Computed values

Q: What does PET-OMat-S (machine-learned potential) give for ordered In0.25Ga0.5Al0.25As [Amm2] (-2% axial strain in the [100] direction)?
A: The lowest q = 0 optical phonon frequency ν_opt (minus sign if imaginary) is 37.61 cm^-1.